ZrO2:Cr (Pca2₁, 18.8% cation-site substitution, 4.69% of O sites vacant for charge balance), zero stress, one Zr26Cr6O61 special quasirandom structure (SQS) / DFT-HSE06 (remark: not checked against measurements; the polar phase is strongly distorted) / mean optical permittivity 4.66
lanthanum and titanium co-doped monoclinic HfO2 (P21/c) on 12.5% and 6.25% of cation sites respectively, with 3.12% of O sites vacant for charge compensation, zero stress, one Hf26La4Ti2O62 special quasirandom structure (SQS) / DFT-HSE06 (remark: not checked against measurements) / mean optical permittivity 4.30
tetragonal (P42/nmc) Hf0.5Zr0.5O2 with V on 12.5% of the cation sites and N on 6.25% of the anion sites, stress-free, one quasi-random Hf14Zr14V4O60N4 cell / r²SCAN+rVV10 (remark: not checked against measurements; the tetragonal cell is distorted, and is tetragonal only on average) / mean optical permittivity 5.31
ZrO2 (polar orthorhombic, Pca2_1) co-doped with Gd on 6.25% and Si on 3.12% of cation sites, with charge-compensating vacancies on 1.56% of the O sublattice, zero stress, one Zr29Gd2SiO63 special quasirandom structure (SQS) / DFT-PBEsol (remark: not checked against measurements) / mean optical permittivity 5.37
ZrO2 in the tetragonal P42/nmc structure with La replacing 6.25% of the cations, charge-balanced by vacancies on 1.56% of the O sites, in-plane lattice fixed to the polar phase's (001) plane at 0% biaxial strain, most stable orientation of this phase, one Zr30La2O63 special quasirandom structure / DFT-PBEsol (remark: not checked against measurements) / mean optical permittivity 5.48
P21/c monoclinic phase of Hf0.5Zr0.5O2 with Al dopants on 12.5% of cation sites and Nb co-dopants on 12.5%, zero stress, one Hf12Zr12Al4Nb4O64 special quasirandom structure (SQS) / r²SCAN+rVV10 (remark: not checked against measurements) / mean optical permittivity 4.79
m-phase Hf0.5Zr0.5O2 (P21/c) with a cerium content of 12.5% of all cations, zero stress, one Hf14Zr14Ce4O64 special quasirandom structure (SQS) / DFT-PBEsol (remark: not checked against measurements) / mean optical permittivity 5.41
HfO2 in the tetragonal P42/nmc structure with Lu replacing 12.5% of the cations, charge-balanced by vacancies on 3.12% of the O sites, zero stress, one Hf28Lu4O62 special quasirandom structure (SQS) / DFT-r2SCAN (remark: not checked against measurements; the tetragonal cell is distorted, and is tetragonal only on average) / mean optical permittivity 4.61
aluminum and titanium co-doped monoclinic HfO2 (P21/c) on 6.25% and 3.12% of cation sites respectively, with 1.56% of O sites vacant for charge compensation, zero stress, one Hf29Al2TiO63 special quasirandom structure (SQS) / r²SCAN+rVV10 (remark: not checked against measurements) / mean optical permittivity 4.52
cation-codoped polar orthorhombic ZrO2 containing La (12.5% of cation sites) and Nb (12.5% of cation sites), zero stress, one Zr24La4Nb4O64 special quasirandom structure (SQS) / DFT (LDA) (remark: not checked against measurements) / mean optical permittivity 5.64
Hf0.5Zr0.5O2, tetragonal, S.G. P42/nmc, in-plane lattice fixed to the polar phase's (101) plane at -1% biaxial strain, most stable orientation of this phase, one Hf16Zr16O64 special quasirandom structure / DFT (LDA) (remark: not checked against measurements) / mean optical permittivity 5.41
t-HfO2 (space group P42/nmc) co-doped with 3.12% Gd and 3.12% Sc on cation sites plus 1.56% compensating V_O per O site, zero stress, one Hf30GdScO63 special quasirandom structure (SQS) / DFT (LDA) (remark: not checked against measurements; the tetragonal cell is distorted, and is tetragonal only on average) / mean optical permittivity 5.13
Hf0.5Zr0.5O2 in the tetragonal P42/nmc structure with Gd replacing 12.5% of the cations, charge-balanced by vacancies on 3.12% of the O sites, in-plane lattice fixed to the polar phase's (001) plane at 0% biaxial strain, most stable orientation of this phase, one Hf14Zr14Gd4O62 special quasirandom structure / DFT (LDA) (remark: not checked against measurements; the tetragonal cell is distorted, and is tetragonal only on average) / mean optical permittivity 5.24
m-phase Hf0.5Zr0.5O2 (P21/c) with a tellurium content of 12.5% of all cations, zero stress, one Hf14Zr14Te4O64 special quasirandom structure (SQS) / DFT (LDA) (remark: not checked against measurements) / mean optical permittivity 5.45
monoclinic (P21/c) Hf0.75Zr0.25O2 with La on 6.25% of the cation sites and compensating vacancies on 1.56% of the O sites, stress-free, one quasi-random Hf23Zr7La2O63 cell / DFT-HSE06 (remark: not checked against measurements) / mean optical permittivity 4.30
polar orthorhombic (Pca21) ZrO2 with Gd on 6.25% of the cation sites, Sc on 6.25% of the cation sites and compensating vacancies on 3.12% of the O sites, stress-free, one quasi-random Zr28Gd2Sc2O62 cell / r²SCAN+rVV10 (remark: not checked against measurements; a more distorted form of the stress-free polar phase is lower) / mean optical permittivity 4.92
tetragonal polymorph of ZrO2 (P42/nmc) with cerium replacing 6.25% of the host cations, in-plane lattice fixed to the polar phase's (111) plane at 0% biaxial strain, most stable orientation of this phase, one Zr30Ce2O64 special quasirandom structure / DFT (LDA) (remark: not checked against measurements) / mean optical permittivity 5.74
monoclinic (P21/c) ZrO2 with Lu on 12.5% of the cation sites and Ta on 12.5% of the cation sites, stress-free, one quasi-random Zr24Lu4Ta4O64 cell / DFT (LDA) (remark: not checked against measurements) / mean optical permittivity 5.32
tetragonal (P42/nmc) ZrO2 co-doped with 12.5 at.% In and 12.5 at.% Ta (cation basis), zero stress, one Zr24In4Ta4O64 special quasirandom structure (SQS) / DFT (LDA) (remark: not checked against measurements) / mean optical permittivity 5.54
polar orthorhombic (Pca21) ZrO2 with N on 3.12% of the anion sites and H on 3.12% of the anion sites, fully relaxed Zr32O60N2H2 supercell / DFT-r2SCAN (remark: not checked against measurements) / mean optical permittivity 5.17
polar orthorhombic (Pca21) ZrO2 with Ce on 9.38% of the cation sites, stress-free, one quasi-random Zr29Ce3O64 cell / DFT (LDA) (remark: not checked against measurements) / mean optical permittivity 5.73
tetragonal (P42/nmc) Hf0.5Zr0.5O2 with Dy on 12.5% of the cation sites and compensating vacancies on 3.12% of the O sites, stress-free, one quasi-random Hf14Zr14Dy4O62 cell / DFT (LDA) (remark: not checked against measurements; the tetragonal cell is distorted, and is tetragonal only on average; nearer to cubic than to tetragonal) / mean optical permittivity 5.25
tetragonal P42/nmc ZrO2 with Nb substituting 6.25% of the cation sites and N substituting 3.12% of the anion sites, zero stress, one Zr30Nb2O62N2 special quasirandom structure (SQS) / DFT (LDA) (remark: not checked against measurements) / mean optical permittivity 5.80
scandium-doped tetragonal Hf0.5Zr0.5O2 (P42/nmc), 6.25% of cation sites, with O vacancies on 1.56% (compensating) plus 1.56% (uncompensated) of O sites, zero stress, one Hf15Zr15Sc2O62 special quasirandom structure (SQS) / DFT-r2SCAN (remark: not checked against measurements; the tetragonal cell is distorted, and is tetragonal only on average) / mean optical permittivity 5.03